Computed values

Task: estimate the r²SCAN+rVV10 result for PtZr3 in Pm-3n.
Answer: average C_abs/V of a small sphere in water (λ = 700–1350 nm) 3.7 μm² per μm³ and average C_abs/V of a small sphere in water (λ = 400–700 nm) 14.4 μm² per μm³

Task: estimate the r²SCAN+rVV10 result for half-Heusler PtScSb in F-43m.
Answer: electron effective mass for density of states calculations 2.80 m₀, m*_e along the lightest axis 1.06 m₀, electron effective mass in the heaviest direction 1.06 m₀, splitting between the lowest and next conduction bands at the conduction band minimum 0.79 eV, density of states effective mass of holes m_dh 1.27 m₀ and effective hole mass m_h* along the direction of smallest mass 0.35 m₀

Q: What does r2SCAN meta-GGA give for W2VB4 in Immm?
A: The solar absorption efficiency of a flat surface is 33 %, the −ε′/ε″ (633 nm) is 0.47, the R(633 nm) is 64 %, the polarised reflectance contrast ΔR at 633 nm is 9 points and the E_p,mid/E_p,max of the three principal plasma energies is 0.96.

Q: What does r²SCAN+rVV10 give for MgNaPO4 in Pnma?
A: The ΔE_f is -2.7 eV/atom.

Q: What does r2SCAN meta-GGA give for rocksalt YP in Fm-3m?
A: The r2SCAN square-wire resistivity ρ (w = 8 nm, T = 300 K) is 132.0 μΩ cm.

Q: What does r2SCAN meta-GGA give for Na2HPO4 in Pmn21?
A: The high-frequency relative permittivity is 2.09, the lowest Γ-point optical vibrational wavenumber is 84 cm-1 and the highest Γ-point phonon frequency including LO–TO splitting is 3125 cm-1.

Task: estimate the HSE06 hybrid DFT result for RbGeI3 in Cc.
Answer: theoretical direct band gap 2.72 eV and theoretical energy gap including spin-orbit interaction 2.48 eV

Q: What does HSE06 hybrid DFT give for NbCaNaS4 in Pnma?
A: The theoretical VBM–CBM gap is 3.2 eV.